DFT results

- Bi3O4Cl in No. 123: r2SCAN+D4 (remark: without LO-TO splitting) top zone-centre optical mode 515 cm⁻¹
- Hf3TaN in No. 221: LDA Poisson's ratio (Voigt–Reuss–Hill average) 0.266, longitudinal acoustic velocity (polycrystalline average) 4.788 km/s, polycrystalline transverse sound velocity 2.704 km/s, Debye temperature Θ_D from the average sound velocity 350.6 K
- BaCa2SeO6 in No. 148: PBEsol (remark: doubtful) directionally averaged hole effective mass (harmonic mean) 3.137 m_e
- HfZrZn2 in P4mm: LAK N(E) within ~0.2 eV of E_F 0.616 states/eV per atom, mean carrier speed at the Fermi energy 3.661 10⁵ m/s
- CaPb4Se2S3 in No. 12: r²SCAN mean separation ⟨d⟩ between sulfur and its 6 closest neighbors 2.989 Å, mean separation ⟨d⟩ between selenium and its 6 closest neighbors 3.039 Å
- Cu2MoBr6 in R-3, +2.4% biaxial strain in the (0001) plane, other dimensions held: LDA N(E) within ~0.2 eV of E_F 0.520 states/eV per atom, spin polarisation of the electronic states near the Fermi level 99.76 %, largest local magnetic moment (spin contribution) 2.060 Bohr magnetons
- SnGe2O6 in No. 46: LDA (remark: doubtful: it includes the strain energy of another functional's geometry) formation energy from the elements -1.81 eV per atom
- LiZrRuAs in F-43m: TASK directionally averaged hole effective mass (harmonic mean) 0.610 m_e